Calculated properties

When the etch step (*Si)2(*SiH)SiH + H2O(g) + H2O(g) → (*Si)2(*SiH)Si(OH) + H2(g) + H2O(g) (H2O replacing H, with a second H2O as the proton's relay) on Si(100)-(2×1):H with one H on each dimer atom (1.18 nm² surface cell) is calculated with r2SCAN+rVV10, the change in zero-point energy from the adsorbed state to the transition state is -0.08 eV, the ZPE correction to ETS (referenced to separated reactants) is 0.06 eV, the zero-point-energy correction to the reactant co-adsorption energy before reaction is 0.14 eV and the ZPE correction to the reaction energy (separated reactants → separated products) is -0.14 eV.

We ran r2SCAN+rVV10 on the etch step *TiCl2 + HCl(g) → *TiCl2-Cl + H (on 1 O) (HCl splitting its H-Cl bond) on chlorinated rutile TiO2(110), with 2.6 terminal Cl and 2.6 bridging Cl per nm² (at a site where one Ti atom starts bonded to O at 1.83, O at 1.84, O at 1.96, O at 2.01, Cl at 2.47, Cl at 2.50 Å, 1.15 nm² cell) (remark: includes the strain of a crowded layer; sensitive to the slab's thickness; the saddle covers only a later part of the step) and found that its change in zero-point energy from the adsorbed state to the transition state is 0.00 eV and its ZPE correction to ETS (referenced to separated reactants) is 0.04 eV.

We ran r2SCAN+rVV10 on the ligand transfer F* + Al(CH3)3 → CH3* + AlF(CH3)2, which hands CH3 to a top Si atom (originally bonded to 3 O and 1 F) on a-SiO₂ with 4.1 F/nm² (1.45 nm² surface cell) (remark: one patch of a glass that a learned potential made) and found that its change in zero-point energy from the adsorbed state to the transition state is 0.04 eV, its ZPE correction to ETS (referenced to separated reactants) is 0.08 eV, its zero-point energy correction to the pre-reaction adsorption energy is 0.04 eV and its ZPE correction to the reaction energy (separated reactants → separated products) is 0.04 eV.

We ran r2SCAN+rVV10 on the reaction SiH2(g) + H* → SiH3* (insertion in a surface bond) at a surface C atom on H-covered 4H-SiC(000-1) (0.98 nm² surface cell) and found that its ΔE_ZPE of the intrinsic activation barrier (adsorbed state → TS) is -0.02 eV.

We ran r2SCAN+rVV10 on the reaction H* + H* → H2(g) (recombinative desorption) at the two atoms of the upper terrace's last dimer (Ge-H and Ge-H) on otherwise clean Si(001)-2×1 with rebonded SB steps (4.73 nm² cell) (remark: the steps were kept buckled, though a level form with spins is lower in some methods) and found that its ΔE_ZPE of activation is -0.13 eV.

We ran r2SCAN+rVV10 on the etch step *NbCl + *Cl → NbCl2(g) (the Nb is an adatom, and takes Cl from the terrace) on Nb(110) with a terrace Cl coverage of 3.3 nm⁻² (1.23 nm² surface cell) (remark: the saddle may be that of another motion) and found that its ZPE correction to Ea is -0.02 eV.

When the reaction O-H* + SiH3(NSi2H6) → O-SiH3* + disilazane (first ligand exchange) on hydroxylated monoclinic HfO₂(-111) with 2.3×10¹⁴ cm⁻² terminal and 2.3×10¹⁴ cm⁻² bridging OH groups (1.31 nm² surface cell) is calculated with r2SCAN+rVV10 (remark: a more strongly bound state lies off this path; other bonds change too), the ΔE_ZPE of the intrinsic activation barrier (adsorbed state → TS) is -0.09 eV.